Task: estimate the r2SCAN+rVV10//rev-vdW-DF2 result for the Ru(CH2CHCHCH2)(CO) adsorbate on Ru(0001) (remark: the same calculation in rev-vdW-DF2 missed its lab check).
Answer: formation energy ΔEf with respect to solid ruthenium and gaseous CH4, H2O and H2 4.75 eV

Q: What does r2SCAN+rVV10 give for ClF3 on O-terminated TiN(111), with 1 ML O in the next-layer N sites and 1/3 of the O atoms capped by H (coverage 1.08 per nm², reacted: split into Cl (on Ti), 2 × F (on Ti) and HF (with H from the surface, unbound), 3 Cl-F bonds opened) (remark: an idealized termination)?
A: The shortest Cl_ads–Ti_surf bond distance is 2.24 Å, the shortest F_ads–Ti_surf bond distance is 1.78 Å, the shortest F_ads–H_surf bond distance is 0.93 Å and the shortest donor-H-to-acceptor distance in O-H···F hydrogen bonds from the surface is 1.80 Å.

Task: estimate the HSE06 on r2SCAN geometries result for an In atom (bonded to 4 O; 3.66 Å from the defect) at interstitial H (charge +1; as a hydroxyl; nearest metals Zn at 2.4 Å, Zn at 2.5 Å, Zn at 2.7 Å, In at 3.1 Å and Ga at 3.4 Å) in amorphous InGaZnO4 with a low mass density of 5.53 g cm⁻³ (remark: such values missed their lab check, which had only other elements; a learned potential made the glass; includes a lasting rearrangement of the glass).
Answer: ¹¹⁵In NQCC (C_Q) -269 MHz

Task: estimate the r2SCAN+rVV10 result for the band of the antisymmetric C-H stretch of CH3 bonded to Si (6 modes per cell) at the reacting site after the step O-H* + SiMe3(NMe2) → O-SiMe3* + HNMe2 on OH/H-terminated Si(100)-(2×1) (one of each per dimer, all OH on the same side of the dimer row) (in-plane cell area of 1.2 nm²) (remark: the product may have lower forms).
Answer: position of the band's lowest-lying mode in the harmonic approximation 3088 cm⁻¹ and harmonic wavenumber of the highest mode in the band 3108 cm⁻¹

Q: What does harmonic transition-state theory on RPBE//rev-vdW-DF2 give for the reaction Mo(CH2CHCH2)Cp(CO)2* → Mo(cyclo[CCHCHCHCH])(CH2CHCH2)(CO)2* + H* on Mo(110) precovered with 2.9 CH2CHCH2 per nm² (1.75 nm² cell) (remark: the layer rearranges into a higher form than its reference, and a lower one may exist; the search may have missed a lower arrangement of the layer; may be too fast, as any rise to the separated fragments isn't counted)?
A: The log10 of the reactive uptake coefficient at 300 °C, excluding site blocking by the layer is -26.1.

Q: What does PBEsol + Boltzmann transport with a constant mean free path give for Heusler YAu2In (Fm-3m) (r2SCAN structure) (remark: the same calculation in r2SCAN missed its lab check; the mean Hall coefficient's sign depends on the scattering that is assumed)?
A: The single-band carrier concentration at 295 K from the absolute value of the mean RH is 3.78 ×10²² cm⁻³ and the μH(295 K) per nm of mean free path is 1.43 cm²/(V s).

Q: What does HSE06 on r2SCAN geometries give for a Ga atom (bonded to 5 O at 1.83 to 2.15 Å) (the lower in coupling of 2 such) in amorphous Ga2O3 (defect-free, quenched sample 2) (remark: such values missed their lab check; a learned potential made the glass)?
A: The ⁷¹Ga quadrupolar coupling constant C_Q is -22.1 MHz.

Task: estimate the PBEsol result for interstitial Zr in HfO2 (Pca21) (in the lowest form on its migration path) (remark: depends on the cell's size; a rival form or path lies close; not checked against measurements).
Answer: relaxation volume in charge state +4 with the Fermi level at the valence band maximum 24.1 Å3 and relaxation volume of the defect with charge +4, electron chemical potential at the CBM 31.4 Å3

Q: What does scalar-relativistic LDA give for a free pair of neutral carbon and iodine atoms (head-on approach along the lowest potential curve found, at the stated c.m. energy) (remark: not checked against measurements)?
A: The apsis of the collision at 1000 eV is 0.4358 Å and the apsis of the collision at 3000 eV is 0.2757 Å.

Q: What does transition-state theory on rev-vdW-DF2//r2SCAN+rVV10 give for the reaction O-H* + AlMe2(OiPr) → O-AlMe(OiPr)* + CH4 (AlMe2(OiPr) = isopropoxodimethylaluminium) on amorphous SiO2 with 4.1 OH per 100 Å² of surface (1.45 nm² supercell, gas pressure 10 Pa) (remark: this method missed its lab check on sticking probabilities; one patch of a glass that a learned potential made; the adsorbed and transition states count from slightly different forms of the surface; the slab has a lower form; with estimated vibrations)?
A: The decadic logarithm of the rate coefficient in s⁻¹ for reaction out of the adsorbed state at 250 °C is 7.0.

Q: What does HSE06 on r2SCAN geometries give for an In atom (bonded to 5 O at 2.00 to 2.29 Å) in amorphous indium gallium zinc oxide with an atomic ratio of In:Ga:Zn = 1:1:4 (quenched structure 3, no defects) (remark: such values missed their lab check, which had only other elements; a learned potential made the glass)?
A: The ¹¹⁵In NQCC (C_Q) is -213 MHz.

Q: What does r2SCAN on r2SCAN+rVV10 geometries give for a surface O atom (bonded to H and 2 Zr, and to Hf of the adsorbate; 0.1 Å above the adsorbate-free surface's top heavy atom) beside the adsorbed product of the step O-H* + HfCl4 → O-HfCl3* + HCl on hydroxylated (001) surface of monoclinic ZrO2 with 7.5 bridging OH groups per nm² (adsorbed at an areal density of 0.93/nm²) (remark: the product may have lower forms)?
A: The O Bader charge (ground state) is -1.33 e and the QTAIM charge of O in the presence of the core hole, including the hole's charge is -0.84 e.

Q: What does binary-encounter-Bethe (BEB) theory on Hartree-Fock orbitals with an ωB97M-V threshold give for gaseous CoCl2(C2H4) (name: dichloro(ethylene)cobalt) (remark: not checked against measurements; Hartree-Fock's electronic state may differ from DFT's)?
A: The k_ion (Maxwellian electrons, kBT = 2 eV) is 2.6e-16 m³/s, the k_ion (Maxwellian electrons, kBT = 3 eV) is 2.4e-15 m³/s, the k_ion (Maxwellian electrons, kBT = 5 eV) is 1.7e-14 m³/s and the k_ion (Maxwellian electrons, kBT = 10 eV) is 9.3e-14 m³/s.

Q: What does r2SCAN give for Ir on Si's site in zinc-blende GeSi (F-43m)?
A: The closest iridium–germanium distance, charge state -1 is 2.34 Å and the Δr(Ir) from the lattice site, q = -1 is 0.22 Å.

Task: estimate the rev-vdW-DF2 result for W(N(CH3)2)2 adsorbed on Si-terminated tetragonal WSi2(112).
Answer: net Bader charge of the adsorbate -1.09 e, work-function difference between the surface with and without the adsorbate, one adsorbate per 1.24 nm² -1.05 eV and highest harmonic wavenumber of the adsorbate 3021 cm⁻¹

Task: estimate the binary-encounter-Bethe (BEB) theory on Hartree-Fock orbitals with an ωB97M-V threshold result for gaseous SiH3 (name: silyl radical) (remark: not checked against measurements).
Answer: k_ion (Maxwellian electrons, kBT = 2 eV) 2.6e-16 m³/s, k_ion (Maxwellian electrons, kBT = 3 eV) 1.7e-15 m³/s, k_ion (Maxwellian electrons, kBT = 5 eV) 9.2e-15 m³/s and k_ion (Maxwellian electrons, kBT = 10 eV) 4.1e-14 m³/s